## NbCo$_{2}$B(0 0 1) in P2$_{1}$/c, Nb-terminated, with B beneath
r²SCAN results
local moment on the cobalt atoms nearest the surface: 1.43 μB

## UGeS(1 0 1) in P4/nmm, S-terminated, with Ge beneath
r²SCAN results
local moment on the uranium atoms nearest the surface: 2.31 μB

## tetragonal spinel MnV$_{2}$O$_{4}$(1 0 1) in I4$_{1}$/a, terminated by a half-occupied layer of V, with Mn beneath
r²SCAN+U results
local moment on the vanadium atoms nearest the surface: 1.91 μB
local moment on the manganese atoms nearest the surface: 3.81 μB

## SmCrS3 in Pnma, (101) surface, ending in S over Sm
r²SCAN results
remark: 4f moments left out
local moment on the chromium atoms nearest the surface: 2.75 μB

## Ca$_{2}$VO$_{4}$(0 1 0) in Pbam, CaO-terminated, with O beneath
r²SCAN+U results
local moment on the vanadium atoms nearest the surface: 0.80 μB

## NiPt$_{3}$(1 0 0) in P4/mmm, terminated by a half-occupied layer of NiPt, with 2 Pt beneath
r²SCAN results
local moment on the nickel atoms nearest the surface: 1.16 μB
local moment on the platinum atoms nearest the surface: 0.11 μB

## La$_{2}$NiO$_{3}$F$_{2}$(0 1 0) in Cccm, terminated by a half-occupied layer of O, with F beneath
r²SCAN+U results
local moment on the nickel atoms nearest the surface: 1.66 μB

## V5Sb4 in I4/m, (310) surface, ending in Sb over V, Sb and V
r²SCAN results
local moment on the vanadium atoms nearest the surface: 1.99 μB

## orthorhombic bismuth chromite(0 1 0), terminated by a half-occupied layer of BiO, with O beneath
r²SCAN+U results
local moment on the chromium atoms nearest the surface: 2.34 μB

## wurtzite manganese selenide(11$\bar{2}$0), MnSe-terminated, with MnSe beneath
r²SCAN results
local moment on the manganese atoms nearest the surface: 4.25 μB

## Fe3PtN in Pm-3m, (111) surface, ending in half a plane of N over Fe3Pt
r²SCAN results
local moment on the platinum atoms nearest the surface: 0.46 μB

## MnGe$_{2}$F$_{6}$(0 0 1) in C2/c, F-terminated, with GeF$_{2}$ beneath
r²SCAN+U results
local moment on the manganese atoms nearest the surface: 4.17 μB

## PuRu$_{3}$B$_{2}$(11$\bar{2}$0) in P6/mmm, terminated by a half-occupied layer of Ru, with PuRuB$_{2}$ beneath
r²SCAN results
local moment on the ruthenium atoms nearest the surface: 0.34 μB
local moment on the plutonium atoms nearest the surface: 4.63 μB

## SrCoZn$_{2}$Ga(1 0 0) in P4/mmm, terminated by a half-occupied layer of SrZn, with CoZnGa beneath
r²SCAN results
local moment on the cobalt atoms nearest the surface: 1.00 μB

## Ba4Mn3O10 in Cmce, (010) surface, ending in BaO over Mn
r²SCAN+U results
local moment on the manganese atoms nearest the surface: 2.46 μB

## Ga2VO4 in Imma, (101) surface, ending in half a plane of V over Ga
r²SCAN results
local moment on the vanadium atoms nearest the surface: 2.07 μB